Calculations on the aqueous cleavage of the Hf-O bond of Hf(OH)3-OY(OH)2(H2O) (a cluster model of doped or mixed HfO2) by acid hydrolysis with H3O⁺ (hydrolytic pathway, 1 M etchant, 3 added explicit waters) with r2SCAN-D4/SMD//B3LYP-D4 (remark: this method missed its lab check; the metal has fewer neighbors than in many solids, so may react far more easily than its film; the metal may hold too few waters; ωB97M-V's barriers on metals are below measured ones; forms with a further bridge, which can be much lower, were left out) yield an activation free energy at 25 °C (largest rise from the reactants or any earlier minimum) of 33.5 kJ mol⁻¹ and a per-bond log10 TST rate (rate in s⁻¹) for 1 M etchant at T = 25 °C of 6.9.

With RPBE, we obtain for a surface vacancy in fcc Al(210) (bulk-truncated surface) (remark: not checked against measurements; this ideal face wouldn't be stable in equilibrium) an energy of formation, E_f, measured from the bulk of 0.03 eV.

Calculations on the reaction [C4H10O2Si]H* + MoCl5 → [C4H10O2Si]MoCl4* + HCl at a full inhibitor layer of butyltrihydroxysilane (bound by Si(nBu)(OH)3 + H* → SiC4H11O2* + H2O; 2.8 per nm²) on OH-terminated amorphous SiO2 (4.1 OH nm⁻²) (simulation cell cross-section 1.45 nm²) with rev-vdW-DF2//r2SCAN+rVV10 (remark: not checked against measurements; an unconfirmed saddle; one patch of a glass that a learned potential made; the slab has a lower form) yield a transition-state energy relative to the separated reactants of 0.04 eV and an activation energy Ea referenced to the adsorbed state of 0.95 eV.

With a collision-limit estimate on ωB97M-V//PBE0-D3(BJ), we obtain for the gas-phase reaction TaF5(SMe2) → TaF5 + Me2S (remark: not checked against measurements) a log10 of an upper bound on the high-pressure rate constant in s⁻¹ at 200 °C of 7.3, a log10 of an upper bound on the high-pressure rate constant in s⁻¹ at 300 °C of 9.1 and a log10 of an upper bound on the high-pressure rate constant in s⁻¹ at 400 °C of 10.4.

With transition-state theory on ωB97M-V//PBE0-D3(BJ) with Lindemann falloff, we obtain for the gas-phase reaction CH3OH → HCHO + H2 (remark: this method missed its lab check on main-group rates) a log10 of the pressure-dependent rate constant in s⁻¹ at 300 °C and 100 Pa of N2 of -21.3.

With r2SCAN+rVV10, we obtain for w-Zn0.67Mg0.33O with 8.33% In and 4.17% compensating vacancies on the cation sublattice (no applied stress, one SQS realization with cell contents Zn26Mg16In4O48) (remark: not checked against measurements) a cell length a of 3.329 Å and a c-axis lattice parameter of 4.929 Å.

Calculations on SiH3(NMe2) adsorbed on Ge(100)-(2×1), with one Cl on each dimer atom (non-dissociative adsorption, θ = 0.78 nm⁻²) with ωB97M-V//r2SCAN+rVV10 (remark: not checked against measurements; at best metastable, as a reacted form is lower in r2SCAN+rVV10) yield a binding energy to the surface (negative if bound) of -0.32 eV.

Calculations on B replacing S (BS) in 2H-WS2 (P63/mmc) with DD-RSH-CAM (remark: not converged with the cell's size) yield an ε(−1/0) − Ev of 0.22 eV and an Ec − ε(−1/0) of 1.40 eV.

With CCSD(T)//ωB97X-D3(BJ), we obtain for the gas-phase dissociative electron attachment e⁻ + W(NH2) → W + NH2⁻ (remark: not checked against measurements; includes a large, rough spin-orbit shift; a ground state's spin is unsure) a thermochemical threshold at 0 K of 3.08 eV.

With r²SCAN, we obtain for O_i in a-InGaZnO4 (quench rate 270 K/ps) (at a site where it rests at charge 0 as a peroxide ion, with O bonded to Zn at 2.00 Å, In at 2.07 Å, Ga at 2.30 Å, and O bonded to Ga at 1.95 Å, In at 2.31 Å, In at 2.56 Å) (remark: a learned potential made the glass; not checked against measurements, and a related check on crystals missed; the RPA puts such levels lower in energy; one site in one model; includes a lasting rearrangement of the glass) an Ec − ε(−2/0) of 0.93 eV.

With r2SCAN+rVV10, we obtain for a free-standing (-111) slab of monoclinic (P21/c) Hf0.5Zr0.5O2 with 2 cation layers (Hf and Zr ordered in alternating planes, 4 × (O → 2 F) per face per 44 Å² surface cell) (remark: not checked against measurements; it may have no barrier to the lower form; only metastable; the k-mesh can miss a band edge) an ionization potential (IP) at the face with the higher vacuum level of 10.13 eV, an ionization energy of the surface with the lower vacuum level of 9.58 eV, an electron affinity Eea of the termination with the higher vacuum energy of 5.14 eV, an EEA on the low-vacuum-level side of the slab of 4.59 eV and a theoretical E_gap (counting any surface states) of 4.99 eV.

Calculations on gaseous MoCl5(NCO) (name: pentachloro(isocyanato)molybdenum) with ωB97M-V//ωB97X-D3(BJ) yield a cation energy change on optimisation from the neutral molecule's geometry (cation isomerises) of -2.14 eV and an energy of the relaxed anion relative to the anion at the neutral geometry of -0.28 eV.